First-principles data

Task: estimate the PBEsol on HSE06 geometries result for Zn-site vanadium in OZn (charge +1, spin 1, about C3v symmetry, nucleus: Zn with 4 O at 1.95 to 2.02 Å, 3.27 Å from the atom with the most spin, mean of 6 alike) (remark: the isotropic part lacks core polarization).
Answer: a_iso(⁶⁷Zn) 5.86 MHz and ⁶⁷Zn dipolar hyperfine coupling T (A∥ = a_iso + 2T) 0.18 MHz